HSEsol gives a sheet of GeSb₂Se₄ (-2% in-plane uniaxial strain perpendicular to the shortest lattice vector) (remark: doubtful) an E_vac − E_CBM of 4.71 eV.

r²SCAN gives a sheet of W₂SeTe₃ (+3% in-plane uniaxial strain perpendicular to the shortest lattice vector) (remark: doubtful) an E_vac − E_CBM of 3.76 eV.

PBEsol+D3(BJ) gives a sheet of SnPbBi4Te8 (remark: doubtful) an E_vac − E_CBM of 5.22 eV.

PBE predicts that a sheet of indium telluride InTe (in the InSe lattice) has an E_vac − E_CBM of 3.78 eV.

r²SCAN predicts that a sheet of InGaSSe (remark: doubtful) has an E_vac − E_CBM of 3.99 eV.

PBE+D3(BJ) gives a sheet of Sb2S3 an E_vac − E_CBM of 5.07 eV.

HSEsol gives a sheet of SnBrI (remark: doubtful) an E_vac − E_CBM of 3.70 eV.

LDA predicts that a sheet of Sb₂Te₃ (uniaxial strain εxx = +0.8%, x ∥ shortest lattice vector) has an E_vac − E_CBM of 4.42 eV.

PBEsol predicts that a sheet of Sb6STe8 has an E_vac − E_CBM of 4.39 eV.

PBEsol predicts that a sheet of tin selenide SnSe has an E_vac − E_CBM of 3.50 eV.

PBEsol predicts that a sheet of InSbSeTe2 (remark: doubtful) has an E_vac − E_CBM of 4.88 eV.

r²SCAN gives a sheet of bismuth selenide Bi₂Se₃ an E_vac − E_CBM of 5.07 eV.

PBE predicts that a sheet of As₂SeS₂ (isotropic in-plane strain of +2%) has an E_vac − E_CBM of 3.76 eV.

PBEsol gives a sheet of InS an E_vac − E_CBM of 3.74 eV.

PBE gives a sheet of WSeTe an E_vac − E_CBM of 3.36 eV.

HSE03 gives a sheet of molybdenum sulfide MoS₃ an E_vac − E_CBM of 5.25 eV.

SCAN gives a sheet of GeSb₂S₄ (remark: doubtful) an E_vac − E_CBM of 5.95 eV.

PBE gives a sheet of Ti₂S₃Se an E_vac − E_CBM of 5.92 eV.

PBE+D3 predicts that a sheet of magnesium lead oxide MgPbO₂ (isotropic in-plane strain of +1.5%) (remark: doubtful) has an E_vac − E_CBM of 1.56 eV.

AM05 predicts that a sheet of SnPbSSe (remark: doubtful: the k-points may have missed a band edge, or a crossing of bands) has an E_vac − E_CBM of 2.61 eV.

HSE06 gives a sheet of TiSn2S6 an E_vac − E_CBM of 5.61 eV.

WC gives a sheet of WSSe (uniaxial strain εxx = +4%, x ∥ shortest lattice vector) an E_vac − E_CBM of 4.03 eV.

HSE06@PBE gives a sheet of W₂Se₃S (isotropic in-plane strain of +2%) an E_vac − E_CBM of 3.63 eV.

PBE0@PBE gives a sheet of Ga₃Se₂S (remark: doubtful) an E_vac − E_CBM of 3.02 eV.